Computed values

[r2SCAN+rVV10] amorphous Al2O3 with 7.2 OH/nm², MoO2Cl2 adsorbed on a full inhibitor layer of 2,2,6,6-tetramethyl-3,5-heptanedione (enol) (bound by Hthd + OH* → C11H19O2* + H2O; 1.8 per nm²), less one molecule per cell,, lateral cell area: 1.11 nm² (remark: one patch of a glass that a learned potential made; the slab has a lower form): closest approach of the molecule's Cl to any surface H atom = 2.34 Å, closest approach of the molecule's O to any surface H atom = 1.88 Å, closest approach of the molecule's Mo to any surface O atom = 2.09 Å, height of the precursor's Mo relative to the undisturbed layer's topmost non-H atom = -2.3 Å, q_Bader of the adsorbed molecule = -0.21 e
[r2SCAN+rVV10] amorphous HfO2 with 6.7 OH/nm², trichloro(cyclopentadienyl)hafnium adsorbed on a full inhibitor layer of bis(dimethylamino)dimethylsilane (bound by SiMe2(NMe2)2 + H* → SiC4H12N* + C2H7N; 1.7 per nm²), lateral cell area: 1.19 nm² (remark: one patch of a glass that a learned potential made): closest approach of the molecule's Cl to any surface H atom = 2.77 Å, height of the precursor's Hf relative to the undisturbed layer's topmost non-H atom = 0.9 Å, q_Bader of the adsorbed molecule = 0.00 e
[r2SCAN+rVV10] amorphous Si3N4 film surface with NH2 and NH site densities of 4.3 and 4.3 nm⁻², respectively, MoO2Cl2 adsorbed on a full inhibitor layer of phenol (bound by phenol → C6H5O* + H*; 1.7 per nm²), less one molecule per cell,, lateral cell area: 1.16 nm² (remark: one patch of a glass that a learned potential made; the slab has a lower form): closest approach of the molecule's Cl to any surface H atom = 2.46 Å, closest approach of the molecule's O to any surface H atom = 1.93 Å, closest approach of the molecule's Mo to any surface N atom = 2.20 Å, height of the precursor's Mo relative to the undisturbed layer's topmost non-H atom = -2.7 Å, q_Bader of the adsorbed molecule = -0.25 e
[r2SCAN+rVV10] amorphous SiO2 with 4.1 OH per nm², HfCl4 adsorbed on a full inhibitor layer of 2,2,6,6-tetramethyl-3,5-heptanedione (enol) (bound by Hthd + OH* → C11H19O2* + H2O; 1.4 per nm²), 1.45 nm² cell (remark: one patch of a glass that a learned potential made; the reference layer relaxed to a lower form; the slab has a lower form): closest approach of the molecule's Cl to any surface H atom = 2.21 Å, nearest-neighbor distance from the molecule's Hf to inhibitor O = 2.08 Å, height of the precursor's Hf relative to the undisturbed layer's topmost non-H atom = -1.0 Å, q_Bader of the adsorbed molecule = -0.10 e